Simulation summary

| Compound | Space group | System | Functional | Remark | Electron affinity [eV] |
|---|---|---|---|---|---|
| Rb5GeP3 | Pnma | (100) surface, ending in Rb over Rb, from the bulk band edges | r2SCAN+rVV10 | The ionisation energy lies outside the usual range, so it may be wrong | 0.63 |
| InSb$_{2}$S$_{4}$F | No. 12 | (20-1)-oriented surface, top layer F, then In, from the bulk band edges | r2SCAN+rVV10 | - | 4.85 |
| La$_{2}$SnS$_{5}$ | No. 55 | (010)-oriented surface, top layer S, then La, from the bulk band edges | r²SCAN | - | 4.12 |
| Ag$_{3}$FeF$_{8}$ | No. 1 | (010)-oriented surface, top layer F, then F and 2 Ag, from the bulk band edges | r²SCAN | - | 6.75 |
| Gd(SO$_{4}$)(OH) | No. 14 | (001)-oriented surface, top layer O, then H, 2 O and S, from the bulk band edges | r²SCAN | - | 3.61 |
| NH$_{4}$K$_{5}$Zn$_{4}$Sn$_{5}$S$_{17}$ | No. 119 | (100)-oriented surface, top layer S, then 2 K, Sn and ZnS$_{5}$, from the bulk band edges | HSE | - | 2.92 |
| CuInSeS | No. 9 | (110)-oriented surface, top layer Cu, then S, from the bulk band edges | HSE | - | 4.89 |
| chalcopyrite BeGeAs$_{2}$ | - | (101)-oriented surface, top layer half a layer of As, then Be, from the bulk band edges | r²SCAN | - | 3.79 |
| orthorhombic CsCaI$_{3}$ | - | (010)-oriented surface, top layer I, then Ca, from the bulk band edges | HSE | - | 1.67 |
| Cs2IrCl6 | Fm-3m | (111) surface, ending in Cs over 3 Cl, from the bulk band edges | HSE | - | 5.37 |
| beta-OsP$_{4}$ | - | (111)-oriented surface, top layer P, then P and Os, from the bulk band edges | r²SCAN | - | 3.89 |
| HgZn$_{3}$Te$_{4}$ | No. 31 | (010)-oriented surface, top layer HgZnTe, then Te, from the bulk band edges | HSE | - | 3.85 |
| Sm$_{3}$InS$_{6}$ | No. 58 | (010)-oriented surface, top layer Sm, then S and S, from the bulk band edges | r²SCAN | 4f levels left out | 3.78 |
| CuBS2 | I-42d | (103) surface, ending in half a plane of S over Cu, from the bulk band edges | r²SCAN | - | 3.88 |
| Ca2PO3N | Pnma | (010) surface, ending in O over Ca2PON, from the bulk band edges | r²SCAN | - | 0.85 |
| Cr$_{2}$Te$_{4}$O$_{11}$ | No. 14 | (100)-oriented surface, top layer O, then Te, O and O, from the bulk band edges | HSE | - | 3.74 |
| MgZnSe2 | P3m1 | (10-12) surface, ending in half a plane of Mg over Se, from the bulk band edges | r2SCAN+rVV10 | - | 4.22 |
| NiMnSc2O6 | P21/c | (111) surface, ending in 3 O over 2 O, from the bulk band edges | r2SCAN+U | - | 4.59 |
| BaSrTeSe | No. 160 | (10-14)-oriented surface, top layer BaSe, then SrTe, from the bulk band edges | r2SCAN+rVV10 | - | 2.50 |
| krauskopfite (BaSi$_{2}$O$_{4}$(OH)$_{2}$·2H$_{2}$O) | - | (001)-oriented surface, top layer H (out of O$_{3}$H), then O (out of SiOH), H, SiH (out of SiOH), H, 3 O (out of O$_{3}$H) and BaO, from the bulk band edges | HSE | - | 1.02 |
| CuCoO$_{3}$ | No. 148 | (0001)-oriented surface, top layer Cu, then 3 O, from the bulk band edges | r2SCAN+U | - | 5.20 |
| Tb$_{3}$WO$_{6}$(BO$_{3}$) | No. 173 | (11-20)-oriented surface, top layer Tb, then TbO$_{2}$, from the bulk band edges | r²SCAN | 4f levels left out | 2.01 |
| Ba$_{4}$O$_{3}$ | No. 215 | (100)-oriented surface, top layer half a layer of O, then 2 Ba, from the bulk band edges | HSE | - | 2.03 |
| ilmenite-type NiMnO3 | R-3 | (10-14) surface, ending in O over 2 O, from the bulk band edges | HSE | - | 4.71 |